Within r2SCAN with semicore states, an O atom (bonded to 3 In and 1 Ga at 2.06 to 2.30 Å) in reduced-density amorphous InGaZnO₄ (ρ = 5.24 g cm⁻³) (defect-free, melt-quenched sample 5) (remark: such values missed their lab check; a learned potential made the glass) is found to have a NQCC C_Q for ¹⁷O of 2.52 MHz.